Calculated properties

| Compound | Space group | Method | me* (DOS) [m_e] | Nc at room temperature [cm^-3] | Energy distance to the next-lowest conduction band with the same spin orientation [eV] | Absolute energy difference between the majority- and minority-spin conduction band edges [eV] | Effective mass of holes [m_e] | Hole density-of-states effective mass [m_e] |
|---|---|---|---|---|---|---|---|---|
| CsWH2F8 | P-1 | r²SCAN+U | 10 | 8e+20 | 0.17 | 0.52 | 9.2 | 8.1 |